Calculated properties

compound; symmetry; system; method; result; experimental value
stannite-type ZnCu2GeS4; -; -; strained cells' stresses (r2SCAN); longitudinal modulus M passed to AMSET 133 GPa; -
Sn5S6 (tin sulfide); C2/m, No. 12; -; r2SCAN+rVV10; computed energy gap 0.00 eV; -
CaYHf2N4; P2/m; -; r²SCAN; ΔEf -1.93 eV atom⁻¹; -
ZrSiSe; P4/nmm, No. 129; -; PBEsol; electrical resistivity of a square nanowire 8 nm wide at 300 K 69.0 micro-ohm cm; -
YRe2Si2 (yttrium rhenium silicide); I4/mmm, No. 139; -; r²SCAN; "density 10.09 g cm⁻³; energy above the lowest-energy combination of other phases 95 meV atom⁻¹; energy of cohesion 6.21 eV atom⁻¹; density of states at the Fermi level 0.68 per eV per atom"; -
LuGa3 intermetallic; P63/mmc, No. 194; -; r²SCAN; room-temperature resistivity 18.5 micro-ohm cm; LuGa3 (AuCu3 type, Pm-3m): resistivity 11.2 μΩ cm (single crystal, 300 K, four-probe dc)
Zn3Be11S13 (zinc beryllium sulfide); P1, No. 1; temperature: 300; Boltzmann equation in r2SCAN; "directionally averaged lattice thermal conductivity κL at 300 K from the r2SCAN phonon BTE 17.57 W/(m·K); mean fractional phonon linewidth ⟨Γ/ω⟩ at T = 300 K from r²SCAN 0.7 %; coherence fraction κC/(κP + κC) at 300 K from r2SCAN BTE calculations 2.78 %"; -
NF8B; P-43m, No. 215; -; BSE on r2SCAN; "N K-edge linear dichroism 0.00 Mb; BSE core-exciton binding energy of the first N K-edge peak 8.1 eV"; -
Mg7NiO8 (magnesium nickel oxide); R-3m, No. 166; -; r2SCAN+U; "modulus of rigidity (G) 132 GPa; elastic modulus 315 GPa"; -
ZnInAlO4 (zinc indium aluminum oxide); P2/m, No. 10; -; r²SCAN; mean atomic volume 11.2 Å³ per atom; -
NiBiPb6TlSi6O21; R3c, No. 161; -; r²SCAN; "modulus of rigidity (G) 29 GPa; elastic modulus 72 GPa"; -
ScAlO3 (scandium aluminum oxide); P63cm, No. 185; temperature: 300, grain: 20; r²SCAN; lattice thermal conductivity along [001] at 300 K obtained by solving the BTE with r2SCAN force constants 18.11 W/(m·K); -
CsZnInAs2 (cesium zinc indium arsenide); C2/m, No. 12; -; HSE06+D3; net spin moment 0.00 Bohr magnetons per atom; -
YSeS; P21/c; -; r²SCAN; mean atomic volume 21.8 Å³ per atom; -
SnK2SbCl; P3m1, No. 156; temperature: 300, bands: hse06, carriers: electrons, doping: 19; perturbation theory (r2SCAN); ion-clamped dielectric constant passed to AMSET 6.6; -
B3ON2F; P212121, No. 19; -; r2SCAN+rVV10; mean atomic volume 10.2 Å³ per atom; -